Simulation summary

Within r2SCAN+D3(BJ), the Y₂CF₂(112̄0) surface [P3̄m1, no. 164] (9.1 Å film) is found to have a γ_surf of 1.82 J m-2. Pd₆CoAl₂ [Fmmm, no. 69] was studied in GGA-PBEsol, where its formation energy equals -0.51 eV atom⁻¹. A neutral Ti-on-Au antisite in Ti3AuC [Cmcm] (30-atom cell) was studied in r2SCAN+SOC, where its electronic density of states near the Fermi level (within about 0.4 eV) equals 0.760 states/eV per atom. AuCu3-type YbIn₃ was studied in r2SCAN+SOC, where its electronic density of states near the Fermi level (within about 0.2 eV) equals 1.118 states/eV per atom and its Fermi velocity averaged over the Fermi surface equals 2.969 10⁵ m/s. The (100) surface of SrIrSi [P4/nmm] (12.2 Å film) was studied in HSEsol, where its work function φ equals 3.24 eV. Zn substituting for Ga (next to 6 Ga, 1 Ni and 6 Pd) in Pd3NiGa4 [R3] (6.25% Zn) was studied in GGA-PBEsol, where its electronic density of states near the Fermi level (within about 0.4 eV) equals 0.353 states/eV per atom. Within GGA-PBEsol, Sn₃Ge₄Si₅ [Pm, no. 6] is found to have an electronic density of states near the Fermi level (within about 0.4 eV) of 0.073 states/eV per atom. Within r2SCAN+D3(BJ), VPt4SSe9 [P3m1] is found to have an electronic density of states near the Fermi level (within about 0.4 eV) of 0.287 states/eV per atom, a spin polarisation in the vicinity of the Fermi level of 55.16 % and a largest on-site spin moment of 1.646 Bohr magnetons. Cu₂ZnGaTe₄ [I4̄2m, no. 121] was studied in r2SCAN+rVV10, where its electronic density of states near the Fermi level (within about 0.4 eV) equals 0.423 states/eV per atom. Within HSE06 hybrid DFT, Ba₂Sr₃CaO₆ [C2, no. 5] is found to have a volumetric mass density of 5.194 g/cm3, an average nearest-neighbour interatomic distance of 2.517 Å, a lattice parameter a of 6.426 Å, a b of 11.13 Å, a length of lattice vector c of 6.390 Å and a conventional unit-cell parameter β of 109.5 deg. Within r2SCAN meta-GGA, the Sc₆BiSe₃(010) surface [P2₁/m, no. 11] (3.8 Å film) is found to have a work function φ of 3.48 eV. Within PBEsol+DMFT, neutral antisite titanium on the manganese sublattice in TiMnCo₄ [F4̄3m, no. 216] (24-atom cell) is found to have a maximum PM-phase persistent d-shell moment of 3.491 Bohr magnetons and a maximum instantaneous local moment of a d shell of 3.659 Bohr magnetons.